crystal, space group, case, method, result
TiMo3, "P21/m, no. 11", -, LDA, calculated band gap 0.00 eV
Ta3ZnC2, "P63/mmc, no. 194", -, LDA (VWN), density of states within about 0.4 eV of the Fermi level 0.398 states/eV per atom
(1 0 0)-oriented BaBiS2F surface, "P4/nmm, no. 129", 10.3 Å thick film, HSE06, ionization energy 4.74 eV
BaSrAg8Zn2, "P-6m2, no. 187", -, HSE06, density of states within about 0.4 eV of the Fermi level 0.328 states/eV per atom; shear modulus (Hill average) 22.00 GPa; Young's modulus (Hill average) 58.31 GPa; elastic constant C11 83.42 GPa; elastic constant C12 36.44 GPa; elastic constant C13 41.48 GPa